Computed values

Calculations on AlP in F$\bar{4}$3m (pure shear stress on the (111) plane in the [11$\bar{2}$] direction) with r²SCAN yield a strain energy (at 21% shear strain) of 94.0 meV/atom, a strain energy (at 24.5% shear strain) of 122.9 meV/atom, a strain energy (at 28% shear strain) of 154.2 meV/atom, a strain energy (at 31.5% shear strain) of 187.8 meV/atom, a strain energy (at 35% shear strain) of 222.9 meV/atom and a strain energy (at 38.5% shear strain) of 259.2 meV/atom.
Calculations on one Sr atom on free-standing monolayer h-BN with a four-atom hole (one N and its three neighbours) whose 6 rim atoms each carry one H with HSE06+rVV10 on r2SCAN+rVV10 geometries (remark: the same calculation in r2SCAN+rVV10 missed its lab check) yield a binding energy (at its deepest site, against the free atom, positive if bound) of 0.29 eV, an energy relative to the free atom (at the transition state for passing through) of 1.44 eV, an energy relative to an adatom on the pristine sheet (at its deepest site) of -0.06 eV and an energy relative to an adatom on the pristine sheet (at the transition state for passing through) of 1.68 eV.